{"compound": "HfTa3Ni3Al5", "space_group": "Cm", "method": "r2SCAN", "theoretical density [g/cm³]": 9.84, "E_hull (compound itself excluded from the hull) [meV per atom]": 30, "cohesive energy [eV per atom]": 5.71, "density of states at the Fermi level [per eV per atom]": 0.62}
{"compound": "Al2CO", "space_group": "Pna21", "method": "r²SCAN+rVV10", "theoretical density [g/cm³]": 3.07, "E_hull (compound itself excluded from the hull) [meV per atom]": 88, "cohesive energy [eV per atom]": 5.96, "observed": "Al2CO (wurtzite, P63mc): density = 3.09 g/cm³ (X-ray density)"}
{"compound": "Sc5Cu2Bi", "space_group": "P4/mmm", "method": "r2SCAN", "theoretical density [g/cm³]": 5.66, "E_hull (compound itself excluded from the hull) [meV per atom]": 74, "cohesive energy [eV per atom]": 4.09, "density of states at the Fermi level [per eV per atom]": 0.80}
{"compound": "KPaN2", "space_group": "R-3m", "method": "r2SCAN", "theoretical density [g/cm³]": 6.92, "E_hull (compound itself excluded from the hull) [meV per atom]": -100, "cohesive energy [eV per atom]": 5.59}